{"formula": "amorphous SiO2 with 4.1 OH per nm²", "case": "reaction EtSH → SEt* + H* (by S-H scission, opening one of the surface's Si-O bonds; EtSH = ethanethiol), 1.45 nm² cell, gas at 10 Pa", "xc": "transition-state theory on r²SCAN+rVV10", "remark": "this method missed its lab check on sticking probabilities; a lower path may exist; one patch of a glass that a learned potential made; the slab has a lower form; with estimated vibrations", "log10 of the pre-exponential factor for the reaction from the adsorbed state in s⁻¹ at 250 °C": 11.4, "log10 of the surface reaction rate constant relative to the adsorbed state, k in s⁻¹, T = 250 °C": -5.6}
{"formula": "bare Ru(0001) slab", "case": "reaction HfCp(NMe2)3 → Hf(C5H5)(NMe2)2* + NMe2* (HfCp(NMe2)3 = (cyclopentadienyl)tris(dimethylamido)hafnium) at a full inhibitor layer of ethanethiol (bound by EtSH → C2H5S* + ½ H2; 6.3 per nm²), 1.57 nm² surface unit cell, gas-phase pressure of 10 Pa", "xc": "transition-state theory on r²SCAN+rVV10", "remark": "not checked against measurements; from a constrained structure, not a true saddle; with estimated vibrations", "log10 of the pre-exponential factor for the reaction from the adsorbed state in s⁻¹ at 250 °C": 8.4, "log10 of the surface reaction rate constant relative to the adsorbed state, k in s⁻¹, T = 250 °C": -47.1}
{"formula": "bare W(110) slab", "case": "reaction Mo(NtBu)2(NMe2)2 → Mo(NtBu)(NMe2)2* + NtBu* (Mo(NtBu)2(NMe2)2 = bis(tert-butylimido)bis(dimethylamido)molybdenum) at a full inhibitor layer of ethanol (bound by EtOH → C2H5O* + ½ H2; 6.7 per nm²), 1.48 nm² surface unit cell, gas-phase pressure of 10 Pa", "xc": "transition-state theory on r²SCAN+rVV10", "remark": "not checked against measurements; a structure isn't fully relaxed; from a constrained structure, not a true saddle; its electronic state is in doubt; the inhibitors move aside, over an unknown barrier; with estimated vibrations", "log10 of the pre-exponential factor for the reaction from the adsorbed state in s⁻¹ at 250 °C": 9.2, "log10 of the surface reaction rate constant relative to the adsorbed state, k in s⁻¹, T = 250 °C": -65.0}